First-principles data

* CdGeTe₂ (P3m1): MPB, on r2SCAN+rVV10 with the gap of HSE06 minimum waveguide pitch (two guides, λ = 1550 nm) 837 nm
* PtIn₂Se₄ (I4/m): MPB, on r2SCAN+rVV10 with the gap of HSE06 minimum waveguide pitch (two guides, λ = 1550 nm) 1239 nm
* HgMo3Se6 (C2/m): MPB, on r2SCAN+rVV10 with the gap of HSE06 minimum waveguide pitch (two guides, λ = 1550 nm) 832 nm
* W₆B₂Se₆S₉ (P31m): MPB, on r2SCAN+rVV10 with the gap of HSE06 minimum waveguide pitch (two guides, λ = 1550 nm) 1014 nm
* MoSi₂N₄ (P6₃/mmc): MPB, on r2SCAN+rVV10 with the gap of HSE06 minimum waveguide pitch (two guides, λ = 1550 nm) 1292 nm
* TaNS (R-3m): MPB, on r2SCAN with the gap of HSE06 minimum waveguide pitch (two guides, λ = 1550 nm) 1094 nm
* BeSb2 (P41212): MPB, on r2SCAN with the gap of HSE06 minimum waveguide pitch (two guides, λ = 1550 nm) 985 nm
* famatinite-type Ga₃AlAs₄: MPB, on r2SCAN+rVV10 with the gap of HSE06 minimum waveguide pitch (two guides, λ = 1550 nm) 1120 nm
* Ga2AlAs3 (I-4m2): MPB, on r2SCAN with the gap of HSE06 minimum waveguide pitch (two guides, λ = 1550 nm) 1132 nm
* 1T-platinum disulfide, gap: HSE06, wavelength: 1550, height: 310: MPB, on r2SCAN+rVV10 with the gap of HSE06 minimum waveguide pitch (two guides, λ = 1550 nm) 808 nm
* W₄B₄Se₁₁S (P-3m1): MPB, on r2SCAN+rVV10 with the gap of HSE06 minimum waveguide pitch (two guides, λ = 1550 nm) 1016 nm
* Ga3WMo3Se11 (P321): MPB, on r2SCAN+rVV10 with the gap of HSE06 minimum waveguide pitch (two guides, λ = 1550 nm) 1011 nm